Within BEEF-vdW, the Zn3HgSTe3(11-20) surface in P3m1, trigonal (film thickness 8.5 Å) is found to have a valence band maximum below the vacuum level of 5.48 eV.

Within r2SCAN+rVV10, a two-dimensional crystal of HgCa2I4 in R-3m, rhombohedral (2-layer) is found to have a valence band maximum below the vacuum level of 6.29 eV.

The (110) surface of Fr2Te3 in Cmc21 (13.9 Å film) was studied in rMS-RPBEl, where its valence band maximum below the vacuum level equals 3.89 eV.

Within optB88-vdW, Br substituting for I (2-fold site) in a sheet of ScOI (25% Br) (remark: doubtful) is found to have a valence band maximum below the vacuum level of 6.12 eV.